DFT results

an O vacancy with added H near the interface of SiO2 on the polar faces of GaN, 5.8 Å into the amorphous SiO2 from interface 1, the Ga face, (0001), of GaN against SiO2 by HSE06 (remark: one site in one model; the passivant doesn't stay bonded at the defect; the defect moves or rebonds away from this site; not checked against measurements) -> energy change upon passivation, with atoms supplied by or released as H2 molecules and the Fermi energy at the center of the GaN bandgap (negative when exothermic) -1.07 eV
amorphous InGaZnO_x (In/Ga/Zn molar ratio 1/3/6), Ga atom (bonded to 4 O; 3.98 Å from the defect) at an O vacancy (charge +2; the missing O was bonded to 2 Ga and 2 Zn; nearest metals Zn at 2.1 Å, Ga at 2.5 Å, Zn at 2.5 Å, Ga at 3.3 Å and Ga at 3.3 Å) by r2SCAN (remark: such values missed their lab check; a learned potential made the glass; includes a lasting rearrangement of the glass) -> ⁷¹Ga QCC (C_Q) 16.8 MHz, asymmetry parameter η of the electric field gradient tensor 0.32
a-In-Ga-O (cation ratio In:Ga = 1:5), Ga atom (bonded to 4 O; 2.76 Å from the defect) at an O vacancy holding one H (charge -1; as H on metal; the missing O was bonded to 1 In and 2 Ga; nearest metals In at 1.9 Å, Ga at 2.0 Å, Ga at 2.8 Å, Ga at 3.5 Å and Ga at 3.6 Å) by r2SCAN (remark: such values missed their lab check; a learned potential made the glass; it may ionize in a larger cell; metals trap two of the electrons, and in HSE06 such forms are almost never as stable as charge +1) -> ⁷¹Ga QCC (C_Q) 19.6 MHz, asymmetry parameter η of the electric field gradient tensor 0.89
amorphous HfO2 with 6.7 OH per nm², surface Hf atom (bonded to 7 O; 3.1 Å below the adsorbate-free surface's top heavy atom) beside intact adsorbed TiF4, coverage 0.84 per nm² by HSE06 ΔSCF on r²SCAN+rVV10 geometries (remark: its lab check passed, but had no case like this; one small patch, and a learned potential made the glass; partly dissociated, with a bond stretched by over 18%; a bond of the surface opens; less sure for a transition metal in a compound) -> hafnium 4f7/2 core-electron binding energy shift (ΔCEBE) from the same level in the substrate 0.59 eV
Ge(100)-(2×1):H with one H bonded to each Ge of every dimer, band of the symmetric C-H stretch of CH3 bonded to N (mixed with the C-H stretch of CH2 bonded to C and N; the higher in wavenumber of 2 such; one mode per cell) at the reacting site after the step Ge-H* + Hf(NEtMe)4 → Ge-Hf(NEtMe)3* + HNEtMe, 1.3 nm² cell by r²SCAN+rVV10 (remark: not checked against measurements; the product may have lower forms) -> out-of-plane IR intensity per cell 0.1 km/mol
clean AlN(10-10) surface, reaction C3H8(g) → CH(CH3)2* + H* (dissociative adsorption; CH(CH3)2 goes to the Al atom and H to the N atom) at two top atoms that face each other across a trough (bare Al and bare N), 1.23 nm² cell by HSE06-D3(BJ)//r²SCAN+rVV10 (remark: its k-points omit Γ, so the gap may be too wide) -> calculated band gap of the thin slab before the reaction step (surface states included) 4.17 eV, pre-reaction HOMO level of the slab relative to E_vac -6.33 eV, lowest unoccupied eigenvalue of the slab prior to the step (E_vac = 0) -2.16 eV, calculated thin-slab band gap including surface states at the transition state 3.74 eV, calculated band gap of the thin slab with adsorbed products (surface states included) 3.36 eV
clean Si(001)-(2×1) surface, band of the bend of GeH bonded to three Si (2 modes per cell) at the reacting site after the step H2O(g) → OH* + H* (at neighbouring atoms of two dimers in one row (bare Ge and bare Ge)), 2.4 nm² cell by rev-vdW-DF2 (remark: the product may have lower forms) -> intensity-weighted average harmonic wavenumber 531 cm⁻¹
pristine tantalum (110) substrate, Cl atom (in ClH2Si; bonded to Si) of the adsorbed product of the step SiH2Cl2 → SiH2Cl* + Cl*, coverage 0.81 per nm² by r²SCAN+rVV10 (remark: the product may have lower forms) -> Cl–Si bond length 2.05 angstrom, height h above the top non-H atom of the adsorbate-free slab 3.9 angstrom